First-principles data

According to GGA-PBEsol, Au3PO4 (I-42m, no. 121) has a near-Fermi-level density of states (DOS, window half-width ≈ 0.2 eV) of 0.320 states/eV per atom.